Simulation summary

compound, system, functional, calculated band gap [eV]
cubic perovskite KMgF3, (001) in-plane biaxial strain of +0.8%, HSE06, 9.43